Computed values

With r²SCAN+rVV10 with HSE06 band edges, we obtain for a vertical WTe<sub>2</sub>/WTeS heterostructure of monolayers a CBO (WTe<sub>2</sub> − WTeS) of 0.712 eV.

Calculations on a vertical MoS<sub>2</sub>/WS<sub>2</sub> heterostructure of monolayers with r²SCAN+rVV10 with HSE06 band edges yield a CBO (MoS<sub>2</sub> − WS<sub>2</sub>) of -0.356 eV.

With r²SCAN+rVV10 with HSE06 band edges, we obtain for TiNBr on ZrNBr a CBO (TiNBr − ZrNBr) of -0.929 eV.

Calculations on a vertical W<sub>0.25</sub>Mo<sub>0.75</sub>Te<sub>2</sub>/MoSeTe heterostructure of monolayers with r²SCAN+rVV10 with HSE06 band edges yield a CBO (W0.25Mo0.75Te2 − MoSeTe) of -0.242 eV.

Calculations on In2Se3-tet on MoSSe with r²SCAN+rVV10 with HSE06 band edges yield a CBO (In<sub>2</sub>Se<sub>3</sub>-tet − MoSSe) of -0.338 eV.

With r²SCAN+rVV10 with HSE06 band edges, we obtain for a vertical W<sub>0.25</sub>Mo<sub>0.75</sub>Se<sub>2</sub>/MoSe<sub>2</sub> heterostructure of monolayers a CBO (W0.25Mo0.75Se2 − MoSe2) of 0.084 eV.

Calculations on a vertical W<sub>0.5</sub>Mo<sub>0.5</sub>Te<sub>2</sub>/HfSeS heterostructure of monolayers with r²SCAN+rVV10 with HSE06 band edges yield a CBO (W0.5Mo0.5Te2 − HfSeS) of 1.016 eV.

Calculations on a vertical W<sub>0.25</sub>Mo<sub>0.75</sub>Te<sub>2</sub>/InSe heterostructure of monolayers with r²SCAN+rVV10 with HSE06 band edges yield a CBO (W0.25Mo0.75Te2 − InSe) of 0.351 eV.

Calculations on a vertical WS<sub>2</sub>/MoTe<sub>2</sub> heterostructure of monolayers with r²SCAN+rVV10 with HSE06 band edges yield a CBO (WS<sub>2</sub> − MoTe<sub>2</sub>) of -0.062 eV.

With r²SCAN+rVV10 with HSE06 band edges, we obtain for a vertical WS<sub>2</sub>/W<sub>0.5</sub>Mo<sub>0.5</sub>Se<sub>2</sub> heterostructure of monolayers a CBO (WS2 − W0.5Mo0.5Se2) of -0.115 eV.

With r²SCAN+rVV10 with HSE06 band edges, we obtain for a vertical SnSe/SnSe<sub>2</sub> heterostructure of monolayers (remark: unreliable, as it has next to no gap) a CBO (SnSe − SnSe<sub>2</sub>) of 1.333 eV.

With r²SCAN+rVV10 with HSE06 band edges, we obtain for a vertical MoTeSe/ZrSSe heterostructure of monolayers a CBO (MoTeSe − ZrSSe) of 0.720 eV.

With r²SCAN+rVV10 with HSE06 band edges, we obtain for a vertical ZrSeS/PdSe<sub>2</sub> heterostructure of monolayers a CBO (ZrSeS − PdSe<sub>2</sub>) of -1.080 eV.

Calculations on a vertical W<sub>0.75</sub>Mo<sub>0.25</sub>Te<sub>2</sub>/MoS<sub>2</sub> heterostructure of monolayers with r²SCAN+rVV10 with HSE06 band edges yield a CBO (W0.75Mo0.25Te2 − MoS2) of 0.501 eV.

With r²SCAN+rVV10 with HSE06 band edges, we obtain for a vertical MoTe<sub>2</sub>/SnSe heterostructure of monolayers a CBO (MoTe<sub>2</sub> − SnSe) of -0.501 eV.

Calculations on a vertical WSeTe/PtSe<sub>2</sub> heterostructure of monolayers with r²SCAN+rVV10 with HSE06 band edges yield a CBO (WSeTe − PtSe<sub>2</sub>) of 0.780 eV.

Calculations on Sb2Te2Se on HfS2 with r²SCAN+rVV10 with HSE06 band edges yield a CBO (Sb<sub>2</sub>Te<sub>2</sub>Se − HfS<sub>2</sub>) of 0.300 eV.

With r²SCAN+rVV10 with HSE06 band edges, we obtain for a vertical ZrSe<sub>2</sub>/HfNBr heterostructure of monolayers a CBO (ZrSe<sub>2</sub> − HfNBr) of -0.898 eV.

Calculations on a vertical GaS/ZrNBr heterostructure of monolayers with r²SCAN+rVV10 with HSE06 band edges yield a CBO (GaS − ZrNBr) of 0.906 eV.

With r²SCAN+rVV10 with HSE06 band edges, we obtain for PtTeS on Mo0.75W0.25Se2 a CBO (PtTeS − Mo<sub>0.75</sub>W<sub>0.25</sub>Se<sub>2</sub>) of -1.358 eV.

With r²SCAN+rVV10 with HSE06 band edges, we obtain for a vertical SnSe<sub>2</sub>/MoS<sub>2</sub> heterostructure of monolayers a CBO (SnSe<sub>2</sub> − MoS<sub>2</sub>) of -0.893 eV.

Calculations on MoTeSe on HfSe2 with r²SCAN+rVV10 with HSE06 band edges yield a CBO (MoTeSe − HfSe<sub>2</sub>) of 0.553 eV.

Calculations on a vertical MoSi<sub>2</sub>N<sub>4</sub>/PtSe<sub>2</sub> heterostructure of monolayers with r²SCAN+rVV10 with HSE06 band edges yield a CBO (MoSi<sub>2</sub>N<sub>4</sub> − PtSe<sub>2</sub>) of 0.503 eV.

With r²SCAN+rVV10 with HSE06 band edges, we obtain for a vertical WS<sub>2</sub>/SnSe<sub>2</sub> heterostructure of monolayers a CBO (WS<sub>2</sub> − SnSe<sub>2</sub>) of 1.232 eV.

With r²SCAN+rVV10 with HSE06 band edges, we obtain for a vertical MgPSe<sub>3</sub>/WSe<sub>2</sub> heterostructure of monolayers a CBO (MgPSe<sub>3</sub> − WSe<sub>2</sub>) of -0.053 eV.

Calculations on HfSe3 on WTeSe with r²SCAN+rVV10 with HSE06 band edges yield a CBO (HfSe<sub>3</sub> − WTeSe) of -0.703 eV.

Calculations on a vertical HfS<sub>2</sub>/MoSTe heterostructure of monolayers with r²SCAN+rVV10 with HSE06 band edges (remark: unreliable, as it has next to no gap) yield a CBO (HfS<sub>2</sub> − MoSTe) of -1.152 eV.

Calculations on ZrNBr on BiI3 with r²SCAN+rVV10 with HSE06 band edges yield a CBO (ZrNBr − BiI<sub>3</sub>) of 0.220 eV.

Calculations on a vertical PtSSe/W<sub>0.5</sub>Mo<sub>0.5</sub>S<sub>2</sub> heterostructure of monolayers with r²SCAN+rVV10 with HSE06 band edges yield a CBO (PtSSe − W0.5Mo0.5S2) of 0.079 eV.

With r²SCAN+rVV10 with HSE06 band edges, we obtain for SnS2 on HfNI a CBO (SnS<sub>2</sub> − HfNI) of -1.064 eV.

With r²SCAN+rVV10 with HSE06 band edges, we obtain for a vertical W<sub>0.25</sub>Mo<sub>0.75</sub>Se<sub>2</sub>/WTeSe heterostructure of monolayers a CBO (W0.25Mo0.75Se2 − WTeSe) of 0.147 eV.

With r²SCAN+rVV10 with HSE06 band edges, we obtain for a vertical Cu<sub>2</sub>WS<sub>4</sub>/PbFI heterostructure of monolayers a CBO (Cu<sub>2</sub>WS<sub>4</sub> − PbFI) of 0.288 eV.